Formula	Symmetry	Theory	Density of electronic states g(E) within roughly 0.4 eV on either side of the Fermi level [states/eV per atom]
NbRu$_3$	R$\bar{3}$m, No. 166	PBEsol	1.102